Computed values

Task: estimate the optB88-vdW//rev-vdW-DF2 result for the reaction HCHO* → HCO* + H* on Ir(111) precovered with 1.9 (EtCp) per nm² (1.61 nm² cell) (remark: the same calculation in rev-vdW-DF2 missed its lab check on clean surfaces' barriers; the saddle is mainly another motion than the bond's breaking; the clean surface's cell may differ in width; the clean surface's value is doubtful).
Answer: ΔETS relative to the clean surface (gas-phase reference for both) 0.00 eV

Task: estimate the RPBE//rev-vdW-DF2 result for the reaction Rh(acac)(cod)* → Rh(CH3C(O)CHC(CH2)O)(cod)* + H* on Rh(211) precovered with 1.1 acac per nm² (1.78 nm² cell, acac: acetylacetonate, cod: 1,5-cyclooctadiene) (remark: the clean surface was searched harder than the layer).
Answer: ΔETS relative to the clean surface (gas-phase reference for both) 0.43 eV

Q: What does RPBE//rev-vdW-DF2 give for the surface reaction SiH3N(CH3)2* → SiH2N(CH3)2* + H* over NiSi(111) (Ni/Si termination) at an iPr-dad coverage of 0.6 per nm² (1.54 nm² cell, iPr-dad: 1,4-diisopropyl-1,4-diazabutadiene) (remark: the clean surface's value is doubtful; the clean surface's cell may differ in width; it binds differently on the clean surface)?
A: The ΔETS relative to the clean surface (gas-phase reference for both) is 0.11 eV.

Task: estimate the optB88-vdW//rev-vdW-DF2 result for Mo(C6H6)2* → Mo(cyclo[CCHCHCHCHCH])(C6H6)* + H* on Mo(321) with 1.2 C6H6 per nm² adsorbed beforehand (surface cell area 1.67 nm²) (remark: the same calculation in rev-vdW-DF2 missed its lab check on clean surfaces' barriers; the clean surface was searched harder than the layer; DFT didn't follow the whole path).
Answer: ΔETS relative to the clean surface (gas-phase reference for both) 0.94 eV

Task: estimate the RPBE//rev-vdW-DF2 result for the reaction CH3CH2I* → CH2CH2I* + H* on Ru(0001) precovered with 2.9 PF3 per nm² (1.02 nm² cell) (remark: the clean surface's value is doubtful).
Answer: ΔETS relative to the clean surface (gas-phase reference for both) 1.24 eV